DFT results

DD-PBE0 on HSE06 geometries run on monoclinic HfO2 (space group P21/c), F on O's site, charge 0, spin 1/2, on the O site with 3 Hf at a mean 2.08 Å, about C1 symmetry, nucleus: F with 3 Hf at 2.18 to 2.26 Å and 1 O at 2.48 Å, part of the defect, 2.21 Å from the atom with the most spin finished: ¹⁹F isotropic hfc constant = 11.9 MHz, ¹⁹F dipolar hyperfine coupling T (A∥ = A_iso + 2T) = 5.09 MHz, site spin magnetisation (Voronoi-cell integration) = 0.009 electrons